{"compound": "ordered In0.5Ga1.5O3", "space_group": "R3, No. 146", "system": "+1% biaxial strain parallel to (0001)", "method": "DFT-LDA", "volume per atom [Å³/atom]": 10}
{"compound": "ordered AlAs0.875P0.125", "space_group": "Pmm2, No. 25", "method": "GFN1-xTB (tight binding)", "volume per atom [Å³/atom]": 22}